Task: estimate the HSE06 result for an O dangling bond with one Si backbond near the interface of SiO2 on Si0.5Ge0.5(001) pseudomorphic to Si (5.3 Å into the amorphous SiO2 from interface 1, total charge 0, reaction: O-H + H′2 → O-H′ + HH′) (remark: one path at one site in one model; the reactants have a lower arrangement; the products have a lower arrangement; this method missed its lab check).
Answer: energy of the final state relative to the initial state -0.09 eV

Task: estimate the HISS result for an O vacancy near the SiO2/strained-Si0.75Ge0.25(001) interface, strain set by Si (5.7 Å into the amorphous SiO2 from interface 1, total charge 0, reaction: Si-Si + HCl → Si-Cl + H-Si) (remark: one path at one site in one model; an end point may not be fully relaxed; may include a change elsewhere in the stack; the reactants have a lower arrangement; not checked against measurements).
Answer: energy of the final state relative to the initial state -1.69 eV

Task: estimate the r²SCAN result for a C dangling bond back-bonded to three Si atoms near the interface of SiO2 on the polar (0001) and (000-1) faces of 4H-SiC (0.8 Å into the 4H-SiC from interface 2, the C face, (000-1), of 4H-SiC against SiO2, total charge +1, reaction: among the atoms of C-H + H on an anion, a step that breaks O-H and forms C-H) (remark: one path at one site in one model; the reactants have a lower arrangement; the same calculation in HSE06 missed its lab check).
Answer: energy of the final state relative to the initial state 0.94 eV

Q: What does r2SCAN+rVV10 give for a Si dangling bond with three Si back-bonds in the near-interface region of Si(001) covered by HfSiO4 (0.5 Å into the Si from interface 2, the lower (001) face of Si against HfSiO4, total charge 0, reaction: Si-Cl + H2O → Si-OH + HCl) (remark: one path at one site in one model; not checked against measurements)?
A: The energy of the final state relative to the initial state is 1.40 eV.

Q: What does RPBE give for a Si dangling bond with three Si back-bonds in the near-interface region of Si(001) covered by HfO2 (0.7 Å into the Si from interface 2, the lower (001) face of Si against HfO2, total charge 0, reaction: among the atoms of Si-H + HCl, a step that breaks Si-H, O-H and Hf-Cl and forms Si-Cl, Hf-Cl, Hf-H and H-H) (remark: one path at one site in one model; not checked against measurements)?
A: The energy of the final state relative to the initial state is -0.17 eV.

Task: estimate the HSE06 result for a Ga dangling bond (backed by three N) near the interface of SiO2 on the polar faces of GaN (0.7 Å into the GaN from interface 1, the Ga face, (0001), of GaN against SiO2, total charge 0, reaction: among the atoms of Ga-H + NH3, a step that breaks Ga-H and N-H and forms Ga-N and H-H) (remark: one path at one site in one model; not checked against measurements).
Answer: energy of the final state relative to the initial state 1.27 eV